- Ti(N(CH3)2)Cp adsorbed on Si/Ti-terminated C54-TiSi2(131) (axes a < b < c): rev-vdW-DF2 shortest bond from adsorbate Ti to surface Si 2.57 Å, shortest bond from adsorbate Ti to surface Ti 2.94 Å, shortest bond from adsorbate N to surface Ti 2.10 Å, shortest bond from adsorbate C to surface Ti 2.54 Å, Ti-N bond length within the adsorbate 2.16 Å, C-N bond length within the adsorbate 1.48 Å
- Ti(CH3)2(ads) on TiSi(210) (Si-term., b < c < a): rev-vdW-DF2 shortest bond from adsorbate Ti to surface Si 2.38 Å, shortest bond from adsorbate Ti to surface Ti 2.81 Å, shortest bond from adsorbate C to surface Ti 2.40 Å, longest Ti-C bond length within the adsorbate 2.16 Å, longest C-H bond length within the adsorbate 1.12 Å